{"compound": "InGaZnO₄ in the amorphous state", "system": "In atom (bonded to 5 O and 1 H; to 5 O without the defect; 1.98 Å from the defect) at interstitial H (charge -1; as H on metal; nearest metals In at 1.9 Å, In at 2.0 Å, Ga at 3.2 Å, Ga at 3.3 Å and Ga at 3.4 Å)", "method": "HSE06 on r2SCAN geometries", "remark": "such values missed their lab check, which had only other elements; a learned potential made the glass; usually not the lowest form at this charge; includes a lasting rearrangement of the glass", "¹¹⁵In NMR quadrupolar coupling parameter C_Q [MHz]": 256}